Simulation summary

## a single Mo adatom on Cu(111) with Pb in a quarter of its top layer
RPBE results
remark: the same calculation in r2SCAN+rVV10 missed its lab check on metal adatoms; the adatom is metastable, as it's lower once it enters or rearranges the surface; functionals disagree on its spin; the added element's arrangement is assumed
E_ads (vs. isolated atom, negative = bound): -2.347 eV

## single Rh adatom on Rh(111) under 3% biaxial tensile strain
r2SCAN+rVV10 results
remark: this method missed its lab check on metal adatoms; functionals disagree on its spin; the slab's magnetism may be an artefact
E_ads (vs. isolated atom, negative = bound): -4.331 eV

## isolated Fe adatom on the clean, Ti-terminated TiN(111) surface
r2SCAN+rVV10 results
remark: this method missed its lab check on metal adatoms; functionals disagree on its spin; the slab's magnetism may be an artefact
E_ads (vs. isolated atom, negative = bound): -3.943 eV

## Cu monomer on Mo(110) with a quarter of the first-layer atoms replaced by Zn
PBEsol results
remark: the same calculation in r2SCAN+rVV10 missed its lab check on metal adatoms; the added element's arrangement is assumed
E_ads (vs. isolated atom, negative = bound): -3.653 eV

## adsorbed Mo monomer on fully Cl-capped Si(111) (one Cl per topmost Si)
rev-vdW-DF2 results
remark: the same calculation in r2SCAN+rVV10 missed its lab check on metal adatoms
E_ads (vs. isolated atom, negative = bound): -3.855 eV

## single Co adatom on Co(0001) under 3% biaxial tensile strain
r2SCAN+rVV10 results
remark: this method missed its lab check on metal adatoms
E_ads (vs. isolated atom, negative = bound): -3.961 eV

## Cu monomer on Ta(110) with a quarter of the first-layer atoms replaced by Sb
r2SCAN+rVV10 results
remark: this method missed its lab check on metal adatoms; probably depends on the cell's size; the added element's arrangement is assumed
E_ads (vs. isolated atom, negative = bound): -3.699 eV

## Cl adatom on Ir(111)
r2SCAN+rVV10 results
remark: not checked against measurements
E_ads (vs. isolated atom, negative = bound): -3.189 eV

## Pt adatom on Ti(0001)
RPBE results
remark: the same calculation in r2SCAN+rVV10 missed its lab check on metal adatoms
E_ads (vs. isolated atom, negative = bound): -6.574 eV

## isolated Cu adatom on Au(111) under 3% biaxial compressive strain
PBEsol results
remark: the same calculation in r2SCAN+rVV10 missed its lab check on metal adatoms
E_ads (vs. isolated atom, negative = bound): -2.921 eV

## a single Ru adatom on Ru(0001) with a quarter monolayer of C
PBEsol results
remark: the same calculation in r2SCAN+rVV10 missed its lab check on metal adatoms; the adatom is metastable, as it's lower once it enters or rearranges the surface; the added element's arrangement is assumed
E_ads (vs. isolated atom, negative = bound): -6.725 eV

## single adatom of Cl on a one-layer-thick WSe₂ sheet
PBEsol results
remark: not checked against measurements
E_ads (vs. isolated atom, negative = bound): -1.161 eV